Calculated properties

compound & symmetry & case & functional & remark & result & measured \\
\hline
Ta$_2$GaC(0001) (P6$_3$/mmc) on top of CdS(0001)A (P6$_3$mc) & - & - & r2SCAN+rVV10 with HSE06 band edges & this method failed a lab check: a barrier's change between two metals on one substrate & n-type SBH -0.170 eV; p-type SBH 2.36 eV & - \\
film of Ir(110) (Fm-3m) on ThTe(110) (Pm-3m) & - & - & r2SCAN+rVV10 & - & ideal work of separation (W$_{sep}$) 4.79 J/m^2; closest atomic contact across the interface 2.65 Å; ΔΦ (film relative to the substrate) 2.40 eV & - \\
Au(111) (Fm-3m) on top of Mg$_2$GeO$_4$(111) (Fd-3m) & - & - & r2SCAN+rVV10 with HSE06 band edges & this method failed a lab check: a barrier's change between two metals on one substrate & n-type SBH 0.905 eV; p-type SBH 4.34 eV & - \\
Ca$_2$AsI & R-3m & - & r2SCAN meta-GGA & - & high-frequency dielectric constant ε$_∞$ (r2SCAN) 5.67 & - \\
film of Nb(111) (Im-3m) on Pr$_2$O$_2$Se(0001) (P-3m1) & - & - & r2SCAN+rVV10 & - & closest atomic contact across the interface 2.05 Å; interface dipole Δ 1.27 eV & - \\
V on Si(001) & - & - & r2SCAN with HSE06 band edges & - & n-type SBH 0.442 eV; p-type SBH 0.677 eV & V on Si: Schottky barrier for electrons = 0.55 eV (lightly doped n-type, diode saturation current) \\
CaS(100) (Fm-3m)/Ca$_4$As$_2$O(001) (I4/mmm) stack & - & - & r2SCAN+rVV10 with HSE06 band edges & - & valence band offset E$_v$(film) − E$_v$(substrate) -1.74 eV; conduction band offset E$_c$(film) − E$_c$(substrate) -0.203 eV & - \\
Cu$_2$SrO$_2$(100) surface & I4$_1$/amd & against: Si & r2SCAN meta-GGA & - & semilocal IP 3.74 eV; χ (semilocal DFT) 1.62 eV & - \\
Fm-3m Rh(100) on I4/mmm Ba2SnO4(001) & - & - & r2SCAN+rVV10 & this method failed a lab check: work of separation & ideal work of separation (W$_{sep}$) 0.964 J/m^2 & - \\
VB(010) (Cmcm) on top of CaF$_2$(110) (Fm-3m), coincidence cell 3 & - & - & r2SCAN+rVV10 with HSE06 band edges & this method failed a lab check: a barrier's change between two metals on one substrate & n-type SBH 2.31 eV; p-type SBH 7.19 eV & - \\
film of ScAuSn(110) (F-43m) on AlP(110) (F-43m) & - & - & r2SCAN+rVV10 & - & ideal work of separation (W$_{sep}$) 1.43 J/m^2; closest atomic contact across the interface 2.56 Å; interface dipole Δ -0.624 eV & - \\
CaFeAl4 & Pmma & - & r2SCAN meta-GGA & - & total magnetic moment per atom 0.0 μB per atom & - \\
interface of Ga0.625In0.375As with Al0.5625In0.4375As, coherently strained to (001)-oriented Ga0.625In0.375As & - & - & HSE06 + spin-orbit coupling & - & conduction band offset E$_c$(second layer) − E$_c$(first layer) 0.569 eV; valence band offset E$_v$(first layer) − E$_v$(second layer) 0.296 eV; theoretical energy gap of the first layer 0.743 eV; theoretical energy gap of the second layer 1.61 eV & - \\
P4/mbm Ta3B2(100) on Pnma SrCO3(001) & - & - & r2SCAN+rVV10 & this method failed a lab check: work of separation & ideal work of separation (W$_{sep}$) 1.28 J/m^2 & - \\
Al(111) contact to 1L BiOI & - & - & r2SCAN+rVV10 & - & rigid work of separation 0.295 J/m^2; interface distance d 3.58 Å; WF of the contact 4.12 eV; change in vacuum level upon adsorption of the 2D material 0.262 eV & - \\
film of NbRh$_3$(110) (Pm-3m) on Al$_2$O$_3$(100) (C2/m) & - & - & r2SCAN+rVV10 & - & closest atomic contact across the interface 2.21 Å; interface dipole Δ 0.512 eV & - \\
Ir(111) on BaO-ended BaTiO3(001) (cubic perovskite structure) & - & - & r2SCAN+rVV10 & - & interface spacing 3.37 Å & - \\
K(110)–Sr-terminated orthorhombic perovskite-type SrHfO$_3$(101) interface & - & - & r2SCAN+rVV10 & this method failed a lab check: a work of adhesion's change between two substrates & separation work 0.390 J/m^2; adhesion energy W$_{ad}$ (capped at twice the metal's surface energy) 0.265 J/m^2; contact angle 0 degrees & - \\
In(001) contact to 1L SnS$_2$ & - & - & r2SCAN+rVV10 with HSE06 band edges & this method failed a lab check: a barrier's change between two contacts, against spectra & n-type SBH 0.169 eV; p-type SBH 2.29 eV & - \\
film of Na(110) (Im-3m) on GdTaO$_4$(11-1) (P2/c), coincidence cell 4 & - & - & r2SCAN+rVV10 & this method failed a lab check: work of separation & ideal work of separation (W$_{sep}$) 0.550 J/m^2 & - \\
film of HfC(100) (Fm-3m) on CsGeI$_3$(11-20) (R3m) & - & - & r2SCAN+rVV10 & - & closest atomic contact across the interface 3.03 Å; interface dipole Δ 0.219 eV & - \\
film of ZrTe$_5$(010) (Cmcm) on CrB(111) (Cmcm) & - & - & r2SCAN+rVV10 & - & ideal work of separation (W$_{sep}$) 0.803 J/m^2; closest atomic contact across the interface 2.33 Å; ΔΦ (film relative to the substrate) -0.427 eV & - \\
film of InSb(110) (F-43m) on SnTe(100) (Fm-3m), coincidence cell 2 & - & - & r2SCAN+rVV10 & - & ideal work of separation (W$_{sep}$) 0.470 J/m^2; closest atomic contact across the interface 2.97 Å; interface dipole Δ 0.264 eV & - \\
Fm-3m Al(111) on R-3 ZnGeO3(0001) & - & - & r2SCAN+rVV10 & - & closest atomic contact across the interface 2.00 Å; interface dipole Δ 0.669 eV & - \\